Formula	Symmetry	System	Theory	Remark	Result
beta-trisilicon tetranitride	P6_3/m	scandium atom occupying a silicon lattice site (Sc_Si), charge 0, spin 1/2, about Cs symmetry, nucleus: N with 3 Si at 1.75 to 1.77 Å, 2.83 Å from the atom with the most spin, mean of 2 alike	hybrid DFT (HSE06)	-	isotropic ¹⁴N hyperfine coupling a 7.63 MHz; axial ¹⁴N hyperfine coupling b (A∥ = a + 2b) 6.03 MHz; quadrupole coupling eQVzz/h of ¹⁴N -1.25 MHz; field-gradient asymmetry η 0.03; net spin on the atom (in its Voronoi cell) 0.106 electrons; net s spin on the atom (in its PAW sphere) 0.004 electrons
atomic N adsorbed on α-cristobalite SiO2(101) with 4.9 Si-H per nm²	-	surface coverage 0.61 /nm²	r²SCAN+rVV10	at best metastable, as a reacted form is lower in r2SCAN+rVV10; a bond of the surface opens	net Bader charge on the adsorbate -0.67 e; vacuum level shift on adsorption 0.01 eV; magnitude of the adsorbate's Hirshfeld spin moment 0.69 μB
low-density non-crystalline InGaZnO4 (mass density 5.53 g/cm³)	-	Ga atom (bonded to 4 O; 3.66 Å from the defect) (the higher in coupling of 2 such) at an O vacancy with one H 4.3 Å away (charge +1; as H on metal; the missing O was bonded to 3 Ga and 1 Zn; the metals nearest to the vacant site are Ga at 2.1 Å, Zn at 2.2 Å, Ga at 2.4 Å, Ga at 2.5 Å and Ga at 3.1 Å)	LAK on r²SCAN geometries	such values missed their lab check; a learned potential made the glass; the structure isn't a minimum in HSE06	quadrupole coupling C_Q of ⁷¹Ga -17.0 MHz
CH2OH(ads) → CHOH(ads) + H(ads) on Al-terminated D023-ZrAl3(110)	-	-	harmonic transition-state theory on rev-vdW-DF2	this method missed its lab check on barriers	log10 of the forward rate constant in s⁻¹ (200 °C) -0.8; log10 of the forward rate constant in s⁻¹ (300 °C) 1.5; log10 of the forward rate constant in s⁻¹ (400 °C) 3.2; log10 of the backward rate constant in s⁻¹ (300 °C, per site at unit coverages) 6.4
near-interface W_Hf in an a-HfO2/a-SiO2 stack	-	7-coordinated site (all O) in amorphous HfO2, 0.3 Å away from interface 2	TASK	one site in one model; the glass itself may hold the carrier; includes a wider rearrangement of the stack; not converged with the cell's size; the same calculation in HSE06 missed its lab check	transition level above valence band of amorphous HfO2 (-3/-4) 4.96 eV
sapphire (aluminum(III) oxide)	-	carbon-carbon pair (C_O–C_O), charge 0, spin 1, about C1 symmetry, nucleus: Al with 3 O at 1.77 to 1.83 Å and 2 C at 1.94 to 1.98 Å, 1.94 Å from the atom with the most spin	PBEsol on HSE06 geometries	-	quadrupole coupling eQVzz/h of ²⁷Al -9.90 MHz; net spin on the atom (in its Voronoi cell) 0.100 electrons
anatase titanium(IV) oxide	I4_1/amd	vanadium atom occupying a titanium lattice site, total magnetization (μB): 0 for q = +1, 1 for q = 0	DFT (r2SCAN)	such energies were too low in their lab check	vertical photoionization energy (electron release from charge 0) 1.46 eV
isolated Sn atom adsorbed at the B-type ledge of Cu(111) (triangular microfacet geometry)	-	-	transition-state theory on PBEsol with r²SCAN+rVV10's prefactor	the same calculation in r2SCAN+rVV10 missed its lab check on barriers	rate per path of hopping along the step's foot (25 °C) 1.9e+07 s⁻¹; rate per path of hopping along the step's foot (100 °C) 1.9e+08 s⁻¹; rate per path of hopping along the step's foot (250 °C) 2.5e+09 s⁻¹; rate per path of hopping along the step's foot (400 °C) 1.1e+10 s⁻¹
C-type (bixbyite) Y2O3(111) without adsorbates	-	C atom (in C5H7O2; bonded to 3 H and C; one of 2 alike) of reacted acetylacetone (enol) (split into C5H7O2 (on Y) and H (on O)), at a coverage of 0.52/nm²	HSE06 ΔSCF on r²SCAN+rVV10 geometries	its lab check passed, but had no case like this; other products may be lower	core-level C 1s binding energy (from the vacuum level of the adsorbate-free surface, calibrated to one measured line) 290.46 eV
bare Rh(111)	-	ordered monolayer of the phosphonic acid C11H25O4P (R-PO(OH)2 → RPO3H* + ½ H2, R = 11-hydroxyundecyl)	rev-vdW-DF2	not checked against measurements; a small difference, which magnifies errors	reaction energy per added molecule (on going from 3.22 to 4.02 per nm², negative if favourable) -2.5 eV; reaction energy per added molecule (on going from 4.02 to 4.60 per nm², negative if favourable) -2.3 eV
reaction Al(CH3CH(CH2)CH3)3* → Al(CH3CH(CH2)CH3)2* + CH3CH(CH2)CH3* on Al-terminated Ni2Al3(10-11)	-	-	optB88-vdW//rev-vdW-DF2	the same calculation in rev-vdW-DF2 missed its lab check	activation barrier from the adsorbed reactant 0.03 eV; energy of the transition state relative to the gas-phase reactant -1.54 eV
reaction MoO2(acac)2* → MoO2(acac)* + acac* on Mo(110) precovered with 1.1 acac per nm²	-	1.75 nm² cell, acac: acetylacetonate	r²SCAN+rVV10//rev-vdW-DF2	the same calculation in rev-vdW-DF2 missed its lab check on clean surfaces' barriers; the barrier may be far too high, as the path may not begin at the reactant's lowest pose; the search may have missed a lower arrangement of the layer	energy of the transition state relative to the gas-phase reactant -6.33 eV
Cu2O	Pn-3m	Ge migration by the interstitial mechanism, path: the lowest for long-range travel, charge +2	DFT (r2SCAN)	a rival form or path lies close; not checked against measurements	lowest principal value of the saddle's elastic dipole less the ground state's orientation average (positive if it expands the crystal) -7.3 eV; middle principal value of the saddle's elastic dipole less the ground state's orientation average (positive if it expands the crystal) -7.1 eV; highest principal value of the saddle's elastic dipole less the ground state's orientation average (positive if it expands the crystal) -3.0 eV
CaF2	Fm-3m	interstitial Ag, in the lowest form on its migration path	DFT (PBEsol)	depends on the cell's size; not checked against measurements	isotropic principal value of the elastic dipole (positive if it expands the crystal) (charge +1, Fermi level at the valence band top) 9.1 eV
amorphous Ga2O3	-	Ga atom (bonded to 6 O; 3.13 Å from the defect) at an O vacancy (charge +2; the missing O was bonded to 3 Ga; nearest metals Ga at 2.1 Å, Ga at 2.1 Å, Ga at 2.2 Å, Ga at 3.1 Å and Ga at 3.1 Å)	DFT (r2SCAN)	such values missed their lab check; a learned potential made the glass	quadrupole coupling C_Q of ⁷¹Ga 10.3 MHz; field-gradient asymmetry η 0.31
Ru(acac)3 adsorbed on Al-terminated RuAl(100) precovered with 4.3 C2H5 per nm²	-	1.61 nm² cell, acac: acetylacetonate	rev-vdW-DF2	-	net Bader charge on the adsorbate -2.48 e; work function change on adsorption -0.50 eV; highest harmonic wavenumber of the adsorbate 3127 cm-1
otherwise clean InP(110)	-	reaction AsH2C(CH3)3(g) + CH3* → AsHC(CH3)3* + CH4(g) (exchange with a surface group; the molecule's H atom bonds to the surface group's C atom, and the rest of the molecule stays on the surface) at a surface In atom, a neighbouring P bears H, 1.47 nm² cell	r²SCAN+rVV10	-	zero-point correction to the activation barrier (from the adsorbed state) -0.07 eV; zero-point correction to the transition-state energy (relative to the separated reactants) -0.06 eV; zero-point correction to the adsorption energy before reaction 0.01 eV; zero-point correction to the reaction energy (from the separated reactants to the separated products) 0.04 eV
VN	P-6m2	Fe on V's site	DFT (r2SCAN)	-	Bader charge of Fe 0.96 e; magnetic moment of Fe 2.67 μB; relaxation volume 0.2 Å³; shortest Fe-N distance 2.11 Å; shortest Fe-V distance 2.61 Å
a free-standing (100) film of 6 cation layers cut from polar orthorhombic (Pca21) HfO2	-	polar axis c, 1×2 cell, bare, doped with 2 Sc for Hf and 1 O vacancy per 51 Å² cell, dopants in the outermost cation layer	r²SCAN+rVV10	not checked against measurements	mean change on doping in the bond vectors of cation layer 1 (counted from the face near the dopants) 0.52 Å; mean change on doping in the bond vectors of cation layer 2 (counted from the face near the dopants) 0.12 Å; mean change on doping in the bond vectors of cation layer 3 (counted from the face near the dopants) 0.03 Å; mean change on doping in the bond vectors of cation layer 4 (counted from the face near the dopants) 0.01 Å; mean change on doping in the bond vectors of cation layer 5 (counted from the face near the dopants) 0.01 Å; mean change on doping in the bond vectors of cation layer 6 (counted from the face near the dopants) 0.00 Å
clean GaSb(110)	-	etch step *SbH2 + *SbH → *Sb + SbH3(g) (SbH3 forming from SbH2 and a neighbouring SbH; once the site has reacted with 3 HBr), 1.58 nm² surface cell	rev-vdW-DF2//r²SCAN+rVV10	not checked against measurements; the initial surface may have a lower form; the path doesn't form the gaseous product	activation barrier 1.21 eV
amorphous In-Ga-O with In:Ga = 1:2	-	Ga atom (neighbours O at 1.81, 1.85 and 1.87 Å; H at 1.59 Å; nearest metal In at 3.35 Å; 1.59 Å from the defect) at an O vacancy holding one H (charge -1; as H on metal; the missing O was bonded to 3 Ga; nearest metals Ga at 1.6 Å, Ga at 2.1 Å, Ga at 2.9 Å, In at 3.1 Å and In at 3.4 Å)	DFT (r2SCAN)	such values missed their lab check; a learned potential made the glass; metals trap two of the electrons, and in HSE06 such forms are almost never as stable as charge +1; includes a lasting rearrangement of the glass	quadrupole coupling C_Q of ⁷¹Ga 18.6 MHz; field-gradient asymmetry η 0.50
a shorted capacitor of wurtzite ZnO (0001) between N-ended WN(0001) electrodes	-	8 cation planes thick, NiAs-type WN strained to fit the film, abrupt single-domain model, at the interface that the polarization points away from	r²SCAN+rVV10	not checked against measurements; an electrode reconstructed	areal density of contacts from the film's Zn to the electrode's W 3.7 per nm²; shortest length of contacts from the film's Zn to the electrode's W 2.65 Å; mean length of contacts from the film's Zn to the electrode's W 2.65 Å
MeOH adsorbed on bare Si(111), with adatoms and rest atoms (2×2)	-	coverage 0.65 per nm², intact	r²SCAN+rVV10	-	shortest bond from adsorbate O to surface Si 2.01 Å; largest change in C-O bond length on adsorption 0.043 Å; largest change in O-H bond length on adsorption 0.009 Å; largest change in C-H bond length on adsorption -0.008 Å
carbon dangling bond with three silicon back bonds near the interface between SiO2 and the polar surfaces of 4H-SiC	-	0.8 Å into the 4H-SiC from interface 2, the C face, (000-1), of 4H-SiC against SiO2, total charge 0, reaction: C-H → bare C + H on a nearby anion	hybrid DFT (HSE06)	one path at one site in one model; this method missed its lab check	forward barrier 2.62 eV
zirconium(IV) silicate	I4_1/amd	aluminum-yttrium pair (Al_Si–Y_Zr), charge -1, spin 1/2, about Cs symmetry, nucleus: Zr with 8 O at 2.11 to 2.28 Å, 2.28 Å from the atom with the most spin	DD-PBE0 on HSE06 geometries	the isotropic part lacks core polarization	axial ⁹¹Zr hyperfine coupling b (A∥ = a + 2b) 0.40 MHz
reaction of Ta(CH3)3Cl2 with HI to form Ta(CH3)2Cl2I and CH4 in the gas phase	-	-	transition-state theory with Eckart tunneling on PW6B95-D3(BJ)//ωB97X-D3(BJ)	the same calculation in ωB97M-V missed its lab check on rates	log10 of the rate constant in cm³ molecule⁻¹ s⁻¹ (100 °C, high-pressure limit) -18.2; log10 of the rate constant in cm³ molecule⁻¹ s⁻¹ (200 °C, high-pressure limit) -17.2; log10 of the rate constant in cm³ molecule⁻¹ s⁻¹ (300 °C, high-pressure limit) -16.6; log10 of the rate constant in cm³ molecule⁻¹ s⁻¹ (400 °C, high-pressure limit) -16.1
zinc-blende Si0.5Ge0.5	-	manganese interstitial (Mn_i), an ordered alloy, charge +2, spin 5/2, about Td symmetry, nucleus: Ge with 4 Si at 2.40 to 2.47 Å and 1 Mn at 2.83 Å, 2.83 Å from the atom with the most spin, mean of 6 alike	r²SCAN on HSE06 geometries	the isotropic part lacks core polarization	isotropic ⁷³Ge hyperfine coupling a -2.25 MHz; axial ⁷³Ge hyperfine coupling b (A∥ = a + 2b) -0.59 MHz
gas-phase protolysis Pt(CH3)3Cp + HCl → Pt(CH3)3Cl + CpH	-	-	r²SCAN-D4 on a saddle from the learned potential OrbMol-v2	not checked against measurements; DFT didn't confirm this saddle	transition-state electronic energy relative to the separated reactants (singlet path) 20.1 kJ/mol
O-modified monolayer MoS2 (8.6 O/nm²)	-	recoil ejection of SO from the surface, SO launched outward along the surface normal with 3.075 eV, all its atoms at one velocity, 2 S-O surface bonds, S 3.25 Å below the highest atom, 1.40 nm² cell at 0 K, single run, the outgoing fragment being the kicked atoms with any ligands still hanging on, minus any that broke away	r²SCAN molecular dynamics	may be off, as the trajectory didn't conserve energy well	kinetic energy of the departing fragment along the normal (at 146.37 fs) 0.64 eV; kinetic energy of the departing fragment along the normal (at 179.37 fs) 0.43 eV; kinetic energy of the departing fragment along the normal (at 215.36 fs) 0.42 eV; kinetic energy of the departing fragment along the normal (at 263.36 fs) 0.24 eV; kinetic energy of the departing fragment along the normal (at 314.36 fs) 0.19 eV; kinetic energy of the departing fragment along the normal (at 377.36 fs) 0.10 eV
the aqueous cleavage of the Si-O bond of Si(CH3)(OH)2-OSi(OH)3 (a cluster model of a low-k organosilicate) by H2F3⁻	-	3 further explicit waters, etchant at 1 mol/L, associative path	LC-ωPBE-D3(BJ)/SMD//B3LYP-D4	this method missed its lab check	Gibbs energy barrier at 25 °C (largest rise from the reactants or any minimum reached first) 67.1 kJ/mol; log10 of the Eyring rate per bond in s⁻¹ (25 °C, 1 mol/L of etchant) 1.0
amorphous In-Ga-O with In:Ga = 1:1	-	O atom (bonded to 3 In and 1 Ga; 3.79 Å from the defect) at interstitial H (charge +1; as a hydroxyl; nearest metals In at 2.5 Å, In at 2.6 Å, In at 2.7 Å, Ga at 2.8 Å and Ga at 2.8 Å)	HSE06 on r²SCAN geometries	such values missed their lab check; a learned potential made the glass; includes a lasting rearrangement of the glass; the sign means little, as η is near 1	quadrupole coupling C_Q of ¹⁷O -2.18 MHz
free-standing (001) slab of antipolar orthorhombic (Pbca) ZrO2 with 6 cation layers	-	hkl with respect to a = 10.1 Å, b = 5.3 Å, c = 5.1 Å, bare surfaces, 1 Al on Zr sites and 1 interstitial H per 53 Å² supercell, dopants in the first cation layer	LDA on r²SCAN+rVV10 geometries	not checked against measurements	solution energy (taking up corundum and H2O and giving off monoclinic ZrO2) -0.836 eV per Al; change on doping in the vacuum-level step (face near the dopants minus far face) -0.01 eV